Simulation summary

1. tetragonal AgBa2O4Sc (space group P4/mmm, #123): r2SCAN meta-GGA magnetic moment 0.00 μB/atom